DFT results

Compound	System	Method	Remark	Result
a-In–Ga–Zn–O with cation ratio In:Ga:Zn = 3:1:1	nearest metal to an H on metal at an O vacancy holding one H (charge +1)	LAK ΔSCF on r2SCAN geometries	not checked against measurements; a learned potential made the glass	Zn 2p ΔBE spread (1σ over the 6 selected sites that are Zn) 0.25 eV
a-In–Ga–Zn–O with cation ratio In:Ga:Zn = 1:3:6	nearest metal to an H on metal at an O vacancy holding one H (charge -1; with two electrons trapped on metals)	LAK ΔSCF on r2SCAN geometries	not checked against measurements; a learned potential made the glass; some sites may ionize in a larger cell; some sites include a lasting rearrangement of the glass; most sites are probably less stable than at charge +1	Zn 2p ΔBE spread (1σ over the 16 selected sites that are Zn) 0.27 eV
amorphous In-Zn oxide (In:Zn = 1:2)	nearest metal to an H on metal at an O vacancy holding one H (charge +1)	LAK ΔSCF on r2SCAN geometries	not checked against measurements; a learned potential made the glass; some sites include a lasting rearrangement of the glass	Zn 2p ΔBE spread (1σ over the 18 selected sites that are Zn) 0.19 eV